crystal	case	theory	remark	H_rel (298 K, separated reactants as zero) [kJ mol⁻¹]
pre-reaction adduct of MoOF₄ with the OSiH₂OSiH₂OSiH₂ ring en route to MoO(OSiH₂OSiH₂OSiH₂F)F₃ in the gas phase	singlet; second reactant: a molecular model of a siloxane ring of three Si; surface modeled: silica	PW6B95-D3(BJ)//ωB97X-D3(BJ)	not checked against measurements	-55.0
reactant complex of the gas-phase oxidative addition Ru(PhEt) + H2O → RuH(PhEt)(OH)	triplet; PhEt: ethylbenzene	PBE0-D3(BJ)//ωB97X-D3(BJ) (ωB97X-V for some structures)	not checked against measurements	-46.5
gas-phase BBr₃ + Zn(C₂H₅)₂ ligand-exchange product complex before dissociation into BBr₂CH₂CH₃ and Zn(C₂H₅)Br	singlet	ωB97M-V//ωB97X-D3(BJ)	not checked against measurements	-171.0
gas-phase NbI₅ + Zn(C₂H₅)₂ ligand-exchange product complex before dissociation into Nb(C₂H₅)I₄ and Zn(C₂H₅)I	singlet	r²SCAN-D4//ωB97X-D3(BJ)	not checked against measurements	-106.7
intermediate in the addition reaction MoO₂Cl₂ + NH₃ → Mo(NH₂O)(OH)Cl₂ in the gas phase	singlet, whose only reacting bonds are the old H-N and the new N-O	ωB97M-V//ωB97X-D3(BJ)	not checked against measurements	228.0
the product complex of the gas-phase ligand exchange WCl5 + AlI3 → WCl4I + AlClI2	doublet	PW6B95-D3(BJ)//ωB97X-D3(BJ)	not checked against measurements; strong spin-orbit coupling is left out	-124.8
the reactant complex of the gas-phase ligand exchange SiH2Cl2 + AlCl3 → SiHCl3 + AlHCl2	singlet	PBE0-D3(BJ)//ωB97X-D3(BJ)	not checked against measurements	-45.9
reactant complex of the gas-phase abstraction Ru(CH3)Cp(CO)2 + OH → Ru(CH2)Cp(CO)2 + H2O	doublet	PW6B95-D3(BJ)//ωB97X-D3(BJ)	not checked against measurements	-13.0
product complex of the gas-phase reaction Hf(CH3O)(MeCp)2(CH3) + Si(NH2)4 → Hf(NHSi(NH2)3)(MeCp)2(CH3) + CH3OH	singlet; second reactant: a molecular model of an amino group; surface modeled: silicon nitride	ωB97M-V//ωB97X-D3(BJ)	not checked against measurements	20.6
reactant complex of the gas-phase abstraction Ta((CH3)3CN)(N(CH3)2)3 + H → Ta(CH3C(CH2)(CH3)N)(N(CH3)2)3 + H2	doublet	PW6B95-D3(BJ)//ωB97X-D3(BJ)	not checked against measurements	-34.6
intermediate minimum on the potential energy surface for the gas-phase ligand exchange MoOCl₄ + Al(CH₃)₃ → MoO(CH₃)Cl₃ + Al(CH₃)₂Cl	singlet, with both the old and the new bonds	ωB97M-V//ωB97X-D3(BJ)	not checked against measurements	-40.5
gas-phase PtCl₂(CO)₂ + BH₃ ligand-exchange product complex before dissociation into PtHCl(CO)₂ and BH₂Cl	singlet	ωB97M-V//ωB97X-D3(BJ)	not checked against measurements	-113.6
product complex for HN(CH₃)₂ + Si(OCH₃)(OSiH₃)₃ → Si(OH)(OSiH₃)₃ + N(CH₃)₃ in the gas phase	singlet; second reactant: a molecular model of a methoxy group; surface modeled: silica	ωB97M-V//ωB97X-D3(BJ)	not checked against measurements	-86.3
reactant complex of the gas-phase ligand exchange MoCp2Cl2 + AlH3 → MoHCp2Cl + AlH2Cl	singlet	PBE0-D3(BJ)//ωB97X-D3(BJ)	not checked against measurements	-112.0
the reactant complex of the gas-phase abstraction IrCl3 + SiH3 → IrCl2 + SiH3Cl	quartet	ωB97M-V//ωB97X-D3(BJ)	not checked against measurements; strong spin-orbit coupling is left out	-213.7
oxidative-addition intermediate for Ru(CH₂CHCHCH₂)(CO)₂(g) + SiH₂Cl₂(g) → RuH(CH₂CHCHCH₂)(SiHCl₂)(CO)₂(g)	singlet, with both the old and the new bonds	PW6B95-D3(BJ)//ωB97X-D3(BJ)	not checked against measurements	-126.0
the product complex of the gas-phase silylation HfF4 + SiH2Cl2 → Hf(SiHCl2)F3 + HF	singlet	PBE0-D3(BJ)//ωB97X-D3(BJ)	not checked against measurements	143.0
Al(CH₃)₃···CH₃OH precursor complex on the gas-phase protolysis pathway to Al(CH₃O)(CH₃)₂ + CH₄	singlet	PW6B95-D3(BJ)//ωB97X-D3(BJ)	not checked against measurements	-75.8
initial complex formed between PtCl₂(CO)₂ and CH₃OH in the gas phase before the oxidative-addition step that yields PtH(CH₃O)Cl₂(CO)₂	singlet	PW6B95-D3(BJ)//ωB97X-D3(BJ)	not checked against measurements	-22.9
the reactant complex of the gas-phase silylation GaF3 + SiH2Cl2 → Ga(SiHCl2)F2 + HF	singlet	ωB97M-V//ωB97X-D3(BJ)	not checked against measurements	-56.2
intermediate of the gas-phase abstraction Ta(CH3)3Cl2 + SiH3 → Ta(CH3)3Cl + SiH3Cl	doublet, with both the old and the new bonds	PW6B95-D3(BJ)//ωB97X-D3(BJ)	not checked against measurements; strong spin-orbit coupling is left out	-31.3
gas-phase ZnCl₂ + AlH(CH₃)₂ ligand-exchange product complex before dissociation into ZnHCl and Al(CH₃)₂Cl	singlet	ωB97M-V//ωB97X-D3(BJ)	not checked against measurements	-171.3
reactant complex of the gas-phase reaction Si(CH3)3(NHSi(CH3)3) + Si(NH2)4 → Si(CH3)3(NH2) + Si(CH3)3(NHSi(NH2)3)	singlet; second reactant: a molecular model of an amino group; surface modeled: silicon nitride	PBE0-D3(BJ)//ωB97X-D3(BJ)	not checked against measurements	-30.6
the product complex of the gas-phase reaction CH3CH2OH + Si(OCH3)(OSiH3)3 → Si(OH)(OSiH3)3 + CH3CH2OCH3	singlet; second reactant: a molecular model of a methoxy group; surface modeled: silica	r²SCAN-D4//ωB97X-D3(BJ)	not checked against measurements	-55.6